Crystal  Space group  System  Theory  WF [eV]
antiperovskite Mn3PtN (110)  Pm-3m  outermost layer 2 Mn, subsurface MnPtN  DFT (r2SCAN)  3.50
BaSn  Cmcm  (110) surface, ending in Ba over Sn  DFT (r2SCAN)  1.56
LaMg3  Fm-3m  (100) surface, ending in half a plane of Mg over LaMg  DFT (r2SCAN)  3.42
orthorhombic YZr3Ir2 (011)  Pmc21  outermost layer a half-occupied layer of YZrIr, subsurface Zr  DFT (r2SCAN)  3.24
W3B2  P4/mbm  (201) surface, ending in B over W  DFT (r2SCAN)  4.82
orthorhombic TaW3 (011)  Immm  outermost layer W, subsurface W and W  DFT (r2SCAN)  4.03
tetragonal Ba4Mo3O10 (103)  I4/mmm  outermost layer O, subsurface MoO and Ba  DFT (r2SCAN)  2.35
trigonal SrAl2Si2 (0001)  P-3m1  outermost layer Al, subsurface Si  DFT (r2SCAN)  4.44